Calculations on PtIrBr7 (P21/c) (no spin) with r2SCAN+rVV10 yield a crystallographic density D_x of 6.39 g/cm^3 and a cohesive energy of 3.01 eV atom⁻¹.

With DFT-r2SCAN, we obtain for V2Mn2C3 (R-3m) a crystallographic density D_x of 6.25 g/cm^3, a cohesive energy of 5.84 eV atom⁻¹ and a density of states at the Fermi energy of 0.342 per eV per atom.

Calculations on RuSiO4 (Cmcm) with DFT-r2SCAN yield a crystallographic density D_x of 4.85 g/cm^3, a decomposition energy ΔE_d (compound minus competing phases) of 202 meV atom⁻¹ and a cohesive energy of 5.63 eV atom⁻¹.

With DFT-r2SCAN, we obtain for MnGaPo2 (P21/m) a crystallographic density D_x of 6.62 g/cm^3, a decomposition energy ΔE_d (compound minus competing phases) of 23 meV atom⁻¹, a cohesive energy of 2.88 eV atom⁻¹ and a density of states at the Fermi energy of 0.04 per eV per atom.

With r2SCAN+rVV10, we obtain for RuInAs2 (P-3m1) a crystallographic density D_x of 7.80 g/cm^3, a decomposition energy ΔE_d (compound minus competing phases) of 277 meV atom⁻¹, a cohesive energy of 3.99 eV atom⁻¹ and a density of states at the Fermi energy of 0.57 per eV per atom.

With DFT-r2SCAN, we obtain for Ba4CeIr2O12 (R-3m) a crystallographic density D_x of 7.47 g/cm^3, a decomposition energy ΔE_d (compound minus competing phases) of -7 meV atom⁻¹ and a cohesive energy of 5.52 eV atom⁻¹.

With DFT-r2SCAN, we obtain for Sn5Ge4 (P-3) a crystallographic density D_x of 5.52 g/cm^3, a decomposition energy ΔE_d (compound minus competing phases) of 33 meV atom⁻¹, a cohesive energy of 3.50 eV atom⁻¹ and a density of states at the Fermi energy of 0.01 per eV per atom.

Calculations on Ca3Zn2O5 (Cmc21) with DFT-r2SCAN yield a crystallographic density D_x of 4.21 g/cm^3, a decomposition energy ΔE_d (compound minus competing phases) of 23 meV atom⁻¹ and a cohesive energy of 4.90 eV atom⁻¹.